Simulation summary

1. hydroxylated monoclinic HfO₂ (001) facet with 7.6 μ-OH groups per nm², Si atom (bonded to 4 F, and to O of the surface) of intact adsorbed SiF4, coverage 0.95 × 10¹⁴ cm⁻²: r²SCAN ΔSCF on r²SCAN+rVV10 geometries (remark: not checked against measurements) core-level Si 2p3/2 binding-energy shift (relative to Si bonded to 4 F in gaseous SiF4) -3.13 eV, initial-state part of the Si 2p3/2 shift (relative to Si bonded to 4 F in gaseous SiF4) -1.17 eV, final-state (screening) part of the Si 2p3/2 shift (relative to Si bonded to 4 F in gaseous SiF4) -1.96 eV